DFT results

formula  system  functional  remark  result
bare (0001) face of ruthenium  reaction HfCp(NMe2)3 → C11H22HfN3* + H* (by C-H scission; HfCp(NMe2)3 = (cyclopentadienyl)tris(dimethylamido)hafnium) at a full inhibitor layer of butyltrihydroxysilane (bound by Si(nBu)(OH)3 → SiC4H11O3* + ½ H2; 5.1 per nm²), less one molecule per cell,, 1.57 nm² cell  r2SCAN+rVV10  an unconfirmed saddle; the reference layer relaxed to a lower form  C–H distance between the reacting atoms in the transition state 1.91 Å; H–Ru distance between the reacting atoms in the transition state 1.77 Å; C–Ru distance between the reacting atoms in the transition state 3.39 Å
bare (110) face of tungsten  reaction Hf(NMe2)4 → C8H23HfN4* + H* (by C-H scission; Hf(NMe2)4 = tetrakis(dimethylamido)hafnium) at a full inhibitor layer of imidazole (bound by imidazole → C3H3N2* + ½ H2; 6.1 per nm²), less one molecule per cell,, 1.48 nm² cell  r2SCAN+rVV10  the inhibitors move aside, over an unknown barrier  C–H distance between the reacting atoms in the transition state 1.61 Å; H–W distance between the reacting atoms in the transition state 2.07 Å; C–W distance between the reacting atoms in the transition state 2.58 Å